Calculated properties

Compound, Symmetry, Case, Theory, Remark, Result
In2TeS, Pmn21, +1% uniaxial strain along [001], DFT (r2SCAN), -, strain-induced change in total energy 0.641 meV/atom; uniaxial normal stress (compression negative) 0.691 GPa
InB4NAs4, "R3m, No. 160", -, MACE-MPA-0 (machine-learned potential), without LO-TO splitting, top zone-centre optical mode 634 1/cm
NbWTiC3, "Amm2, No. 38", -, hybrid DFT (HSE06), -, theoretical electronic band gap 0.00 eV
Sc4PSe3, "Pm-3m, No. 221", ε_biax = +2% in the (111) plane, DFT (PBEsol), -, atomic volume 19.6 Å3/atom
NaInSnF6, "P312, No. 149", ε_biax = +1% in the (0001) plane, mTASK, -, theoretical Eg (direct) 5.834 eV
Cu3Au-type Pt3Cd, -, ε_biax = +1.6% in the (001) plane, DFT (PBEsol), -, atomic volume 15.9 Å3/atom
ZrIrSb, "F-43m, No. 216", ε_biax = -1.2% in the (001) plane, PBEsol on HSE06 bands + spin-orbit coupling, -, "directionally averaged hole mobility at 300 K 229.4 cm² V⁻¹ s⁻¹; μh (strain-plane average, 300 K) 236.9 cm² V⁻¹ s⁻¹; hole drift mobility perpendicular to the plane of strain (T = 300 K) 214.6 cm² V⁻¹ s⁻¹"
LiThNSe, "R-3m, No. 166", -, DFT (r2SCAN), -, electron band mass 0.58 m_0
Ga2AlN2P, "Imm2, No. 44", ε_biax = +1.5% in the (100) plane, DFT (PBEsol), -, strain-induced change in total energy 5.807 meV/atom; mean biaxial stress (tension positive) 4.575 GPa
Ta2W4Mo, R-3m, "+1.6% uniaxial strain along [0001], other dimensions held", hybrid DFT (HSE06), -, theoretical electronic band gap 0.00 eV
Y3Pt2Ga, "P4/mmm, No. 123", -, hybrid DFT (HSE06), without LO-TO splitting, top zone-centre optical mode 199 1/cm
CaNi2P2, "I4/mmm, No. 139", -, DFT (PBEsol), -, single-crystal elastic constant C33 235.4 GPa; single-crystal elastic constant C44 95.79 GPa; Poisson's ratio (Voigt–Reuss–Hill average) 0.241; polycrystalline P-wave velocity 6.757 km/s; polycrystalline shear wave velocity 3.945 km/s; ΘD (elastic) 542.5 K
Cd3WN4, "I-42m, No. 121", -, DFT (PBEsol), -, lowest optical phonon frequency at Γ (imaginary shown as negative) 86.53 1/cm; average lattice thermal conductivity at 300 K 12.18 W/(m K); in-plane (⊥ c) lattice thermal conductivity at 300 K 12.48 W/(m K); Tr(κL)/3 at 300 K with zero isotopic mass variance 12.48 W/(m K)
MgLaCu2P2, "P-3m1, No. 164", -, PET-OMat-S (machine-learned potential), -, compression modulus 90 GPa
InS, "R-3m, No. 166", ε_biax = -1% in the (0001) plane, PET-OMAD-S+D3(BJ) (machine-learned potential), -, strain-induced change in total energy 1.594 meV/atom; mean biaxial stress (tension positive) -1.029 GPa
Ti6AlSn, "P4/mmm, No. 123", -, BEEF-vdW, -, atomic volume 17.3 Å3/atom